Calculated properties

γ′-gallium selenide by r2SCAN+rVV10 => electron density-of-states effective mass 0.15 mₑ, electron effective mass in the lightest direction 0.15 mₑ, heaviest principal electron mass 0.17 mₑ, energy of the next band above the CBM at the same k-point, relative to the CBM 1.29 eV, hole density-of-states effective mass 0.68 mₑ, mh* along the lightest direction 0.14 mₑ; vs experiment: GaSe (phase not stated): electron mass 0.5 m_e (in the basal plane, indirect-gap conduction band minimum), hole mass 0.5 m_e (density-of-states, approximate value, p-type, Hall constant)
LaTiTaO6 (space group P312) by r2SCAN, of the electrons alone, at long wavelengths => optical refractive index 2.132, birefringence 0.209
KTl2 (space group P63/mmc) by r2SCAN meta-GGA => spectral bandwidth of optical hyperbolicity 0.00 eV, chroma C* 5, lightness L* 88, a* -1, CIE 1976 colour parameter b* 5, lowest principal plasma energy 4.24 eV
Th2AsO5F (space group P-1) by r2SCAN+D4 => magnetic moment 0.0 μB per atom
CaCu (space group Cmcm) by phonons alone in r2SCAN, at 300 K => electron mean free path λ at 300 K (r2SCAN) 15.4 nm
NiZn3 (space group I4/mmm) by phonons alone in r2SCAN, at 300 K => electron mean free path λ at 300 K (r2SCAN) 13.0 nm
HfSn2O4 (space group P21/c) by r2SCAN meta-GGA => E_f -2.4 eV atom⁻¹
ferroelectric perovskite cadmium titanate (space group Pna21) by r2SCAN meta-GGA => largest principal value of the r2SCAN BTE lattice thermal conductivity tensor at 300 K 3.67 W m-1 K-1, thermal-conductivity-weighted median phonon mean free path at 300 K from r2SCAN BTE calculations 10.2 nm, isotopically pure average lattice thermal conductivity at 300 K (r2SCAN, BTE) 3.35 W m-1 K-1, 4-phonon to total scattering rate ratio for heat-carrying modes (phonon BTE, r2SCAN, 300 K) 11 %